First-principles data

Ba4AgMo5O20 (space group P-1) | r²SCAN+U | bulk modulus B_0 52 GPa
BiZr31O64 (space group Amm2) | r2SCAN meta-GGA | net magnetization 0.0 μB/atom
Ti10Si3B17 (space group Imma) | r2SCAN meta-GGA | volume per atom 9 A^3/atom
CuCo2O3(OH) (space group P21/m), non-spin-polarized | r²SCAN+U | calculated minimum direct energy gap 1.92 eV
Ac2MgSiN4 (space group P21/m) | r²SCAN+rVV10 | volume per atom 15 A^3/atom
VW6MnZn8Al16 (space group P2/m) | r²SCAN+rVV10 | ΔE_f -0.2 eV per atom
V16Mo16O87Se (space group R3m) | HSE06 hybrid DFT | calculated band gap 1.0 eV
Ta2CuAl3 (space group P63/mmc) | r2SCAN meta-GGA | bulk modulus B_0 175 GPa
GaGeH3CO3 (space group P-31c), (0001) face | band alignment in G0W0 (on r²SCAN's bands) | ionisation energy of the most stable surface (G₀W₀) 7.86 eV | G0W0 electron affinity of the most stable surface 1.13 eV
CuRuO4 (space group Cmmm) | r2SCAN meta-GGA | shear modulus G 88 GPa | Young's modulus of elasticity 230 GPa
SrNb2Se4 (space group P212121) | HSE06 hybrid DFT | calculated minimum direct energy gap 1.23 eV | calculated band gap in the presence of spin-orbit coupling 1.08 eV
Cu7S4 (space group Pnma), (101) face, slab: large | RPBE | energy of hydrogen adsorption with the revised Perdew–Burke–Ernzerhof (RPBE) functional 0.25 eV